DFT results

crystal  space group  theory  result
TiV₂Au  P4₂/mmc, tetragonal  r²SCAN  reflectance at a wavelength of 450 nm 55 %; reflectance at a wavelength of 550 nm 60 %; reflectance at a wavelength of 633 nm 60 %; reflectance at a wavelength of 650 nm 60 %
Ga₂Br₂Cl  P1̄, triclinic  HSE  calculated band gap Eg 2.4 eV